formula	symmetry	case	method	calculated smallest valence-to-conduction band gap at the same k-point [eV]	measured
monoclinic ScGaSi$_{2}$O$_{7}$	C2, No. 5	-	LDA	4.100	-
rhombohedral CdMgSSe	R3m, No. 160	-	PBE+rVV10L	1.354	-
orthorhombic Sb$_{2}$Se$_{3}$ (diantimony triselenide)	Pnma, No. 62	-1.5% axial strain in the [001] direction	HSE06@PBE	1.206	unstrained Sb2Se3 (orthorhombic, Pnma): smallest direct gap 1.17 eV (298 K)
Ge$_{2}$NCl	-	nanosheet	HSE06@PBE	1.824	-